First-principles data

1. Rb2FeIF6 (I4/mmm, #139): r2SCAN+U valence-band separation Ev1 − Ev2 within the VBM spin channel 0.17 eV
2. BaRh6SiSb3 (P-6m2): DFT-r2SCAN ⟨V_Bader⟩(Ba) 22.2 Å3, ⟨V_Bader⟩(Rh) 17.5 Å3, ⟨V_Bader⟩(Si) 10.5 Å3, ⟨V_Bader⟩(Sb) 19.4 Å3